Simulation summary

Q: What does HSE06+D3(BJ) give for monoclinic Mo2W2Se3S5 (Cm)?
A: The excess enthalpy over a mechanical mixture of P-6m2 MoWSe4 and P-6m2 MoWS4 is -2.257 meV per atom.